Br substituting for Te in 1T-HfTe2 [P-3m1] (1 in 18) was studied in HSE06+D3(BJ), where its mean density of states in a window of roughly ±0.4 eV centred on EF equals 0.215 states/eV per atom.
Bi substituting for Sn in Hf4NiSn [P4/mcc] (1 in 4) was studied in DFT (PBEsol), where its mean density of states in a window of roughly ±0.4 eV centred on EF equals 1.021 states/eV per atom.
Within LAK, SrCaRu2Ge2 [P4mm] is found to have a mean density of states in a window of roughly ±0.4 eV centred on EF of 0.383 states/eV per atom.
Within HSE12s+SOC, Cl(S) (site 2 of 7) in Ta3WS7Se [Cm] (1 in every 21 substituted) is found to have a mean density of states in a window of roughly ±0.4 eV centred on EF of 0.392 states/eV per atom.
Within r2SCAN meta-GGA, Va(Pt)× in MnFe2PtNi2 [Pmmm] (36-atom host supercell) is found to have a mean density of states in a window of roughly ±0.4 eV centred on EF of 0.640 states/eV per atom, a net spin magnetic moment per cell of 0.000 μB and a highest spin moment of any atom of 3.816 μB.
Rh(Si) in Y5Si3 [P63/mcm] (1 in every 12 substituted) was studied in r2SCAN+SOC, where its mean density of states in a window of roughly ±0.4 eV centred on EF equals 0.605 states/eV per atom.
Y8As3PS4 [R-3m] was studied in HSE06 hybrid DFT, where its mean density of states in a window of roughly ±0.4 eV centred on EF equals 0.278 states/eV per atom.
Within BLYP, N(i)× in HfN [P63/mmc] (36-atom host supercell) is found to have a mean density of states in a window of roughly ±0.4 eV centred on EF of 0.230 states/eV per atom.
CsPd2F5 [C2/m] was studied in DFT (PBEsol) (remark: doubtful: it relaxed to a cell whose proportions differ from the given one's by over 8%), where its mean density of states in a window of roughly ±0.4 eV centred on EF equals 0.527 states/eV per atom.
Y8CSe3S4 [R-3m] was studied in rev-vdW-DF2, where its mean density of states in a window of roughly ±0.4 eV centred on EF equals 0.345 states/eV per atom.
Ta6MoC7 [C2/m] was studied in revTPSS, where its mean density of states in a window of roughly ±0.4 eV centred on EF equals 0.332 states/eV per atom.
Within SCAN, Ru2Co2Cu4Al7Cd [I4mm] (distant dopant pair) is found to have a mean density of states in a window of roughly ±0.4 eV centred on EF of 0.295 states/eV per atom.
Within r2SCAN meta-GGA, RuCo4Cu9 [P-6m2] is found to have a mean density of states in a window of roughly ±0.4 eV centred on EF of 0.589 states/eV per atom, a DOS spin polarization near EF of -32.94 % and a highest spin moment of any atom of 1.965 μB.
Ir(i)× in Ba4Sr5Ir [I4/mmm] (30-atom host supercell) was studied in vdW-DF-cx, where its mean density of states in a window of roughly ±0.4 eV centred on EF equals 0.829 states/eV per atom.
Within AM05, CrCo2Zn2 [I4/mmm] is found to have a mean density of states in a window of roughly ±0.4 eV centred on EF of 0.749 states/eV per atom.
Within r2SCAN meta-GGA, MgLa2Y [C2/m] is found to have a mean density of states in a window of roughly ±0.4 eV centred on EF of 1.183 states/eV per atom.